Calculated properties

Crystal & Symmetry & Method & Shear modulus [GPa] & Young's modulus [GPa] \\
\hline
TaS2Cl2 & C2/m & r²SCAN & 13 & 33 \\
NaMgAl6Te10 & P1 & r2SCAN+rVV10 & 15 & 36 \\
Sc$_{4}$SbS$_{3}$ & P6$_{3}$/mmc, #194 & r²SCAN & 57 & 143 \\
V$_{2}$O$_{5}$·3H$_{2}$O & C2, #5 & r2SCAN+rVV10 & 14 & 37 \\